Simulation summary

formula  case  method  remark  result
H-saturated Ge(100)-2×1 (two H per dimer, one on each Ge)  band of the antisymmetric C-H stretch of CH3 bonded to N (6 modes per cell) at the reacting site after the step Ge-H* + Hf(NEtMe)4 → Ge-Hf(NEtMe)3* + HNEtMe, cell covering 1.3 square nanometres  rev-vdW-DF2  not checked against measurements; the product may have lower forms  IR intensity per cell from the dynamic dipole normal to the surface 26 km/mol
cleavage of the Si–O bond in Si(CH3)3-OSi(OH)3 (a model cluster for a silylated oxide or low-k dielectric) by aqueous H2F3⁻  3 additional explicit water molecules, 1 M etchant, associative pathway, not the lowest path found  r²SCAN-D4/SMD//B3LYP-D4  this method missed its lab check  overall free-energy barrier ΔG‡ (25 °C, largest climb from the reactants or any earlier minimum) 81.4 kJ mol⁻¹
single Sr adatom on a free-standing pristine InSe monolayer  -  r²SCAN+rVV10  this method missed its lab check; may not be converged; a lower state that displaces an atom of the sheet isn't counted  E_bind at the most favourable binding site, free-atom reference, positive when bound 1.46 eV; lowest-energy-site energy with respect to bulk strontium 0.52 eV
slab model of the tetragonal ZrO2 (110) surface (P42/nmc, free-standing, 2 cation layers)  indices based on a 3.6 × 3.6 × 5.2 Å unit cell, F substituted for 2 O per 26 Å² on each face, 2 F per O removed  r²SCAN+rVV10  not checked against measurements  energy of the parent bulk crystal relative to the bulk monoclinic (P21/c) phase 60.9 meV per cation